First-principles data

Pb<sub>2</sub>Fe<sub>2</sub>OS<sub>2</sub>F<sub>2</sub> (I4/mmm, tetragonal), at 2 GPa by PET-OMat-S (machine-learned potential) (remark: without LO-TO splitting) => highest-frequency Γ mode without LO–TO splitting 539 cm^-1
Ta2PtAg3 (R-3m) by DFT (r2SCAN) (remark: without LO-TO splitting) => highest-frequency Γ mode without LO–TO splitting 333 cm^-1
LaFe<sub>2</sub>Ge<sub>2</sub> (I4/mmm, tetragonal) by rev-vdW-DF2 (remark: without LO-TO splitting) => highest-frequency Γ mode without LO–TO splitting 310 cm^-1
LuNbO4 (Pban) by hybrid DFT (HSE06) (remark: without LO-TO splitting) => highest-frequency Γ mode without LO–TO splitting 808 cm^-1
Mn<sub>2</sub>YBiO<sub>6</sub> (R3, rhombohedral) by PET-OMat-S (machine-learned potential) (remark: without LO-TO splitting) => highest-frequency Γ mode without LO–TO splitting 507 cm^-1
F (I4/m, tetragonal), at 0.5 GPa by rVV10 (remark: without LO-TO splitting) => highest-frequency Γ mode without LO–TO splitting 921 cm^-1
Al<sub>2</sub>InGa<sub>2</sub>As<sub>5</sub> (Cm, monoclinic), +1.2% biaxial strain in the (010) plane by DFT (PBEsol) (remark: without LO-TO splitting) => highest-frequency Γ mode without LO–TO splitting 348 cm^-1
Ba<sub>2</sub>CaAl<sub>2</sub>As<sub>4</sub> (C2/m, monoclinic) by DFT (r2SCAN) (remark: without LO-TO splitting) => highest-frequency Γ mode without LO–TO splitting 381 cm^-1
In<sub>4</sub>AlAs<sub>4</sub>Sb (R3m, rhombohedral), +1.5% shear strain between [1-100] and [11-20] by PET-MAD-S 1.6+D3(BJ) (machine-learned potential) (remark: without LO-TO splitting) => highest-frequency Γ mode without LO–TO splitting 360 cm^-1
ZrNbMo<sub>2</sub>N<sub>4</sub> (Pmm2, orthorhombic) by PET-OMat-S (machine-learned potential) (remark: without LO-TO splitting) => highest-frequency Γ mode without LO–TO splitting 613 cm^-1
KSnH (Ama2, orthorhombic), -1% biaxial strain in the (001) plane by DFT (r2SCAN) (remark: without LO-TO splitting) => highest-frequency Γ mode without LO–TO splitting 1538 cm^-1
LaYCu<sub>2</sub>Ge<sub>2</sub> (P-3m1, trigonal) by DFT (PBEsol) (remark: without LO-TO splitting) => highest-frequency Γ mode without LO–TO splitting 229 cm^-1